Co at the (11-24)[1-100] symmetric tilt grain boundary of hcp Ru, one Ru atom replaced by solute per 0.65 nm² of GB, 1.8 Å from the boundary plane by r2SCAN meta-GGA (remark: this method missed its lab check) -> E_seg vs. substitutional solute in bulk Ru (E_seg < 0: segregation favored) -0.04 eV